DFT results

Cadmium diffusion via vacancies in hexagonal TaB2 (P6/mmm) (substitutional on the Ta site, paired with V_Ta) was studied in r²SCAN (remark: a structure wasn't relaxed in its final electronic state), where its cadmium Bader net charge in the minimum-energy state equals 0.90 e, its μ(Cd) in the lowest-energy state equals 0 Bohr magnetons, its ground-state relaxation volume equals 0.1 Å^3, its shortest Cd-B distance in the lowest-energy state equals 2.47 angstrom and its shortest Cd-Ta distance in the lowest-energy state equals 3.09 angstrom. Cl on Te's site next to a vacancy of Cd in zinc-blende CdTe (F-43m) (charge -1) was studied in r²SCAN, where its Cd Bader charge averaged over 3 atoms located 3.5 Å from the center of the defect equals 0.70 e, its Te Bader charge averaged over 3 atoms located 3.5 Å from the center of the defect equals -0.52 e, its Cd Bader charge averaged over 6 atoms located 4.8 Å from the center of the defect equals 0.58 e, its Te Bader charge averaged over 3 atoms located 5.6 Å from the center of the defect equals -0.59 e and its Cd Bader charge averaged over 3 atoms located 5.9 Å from the center of the defect equals 0.58 e.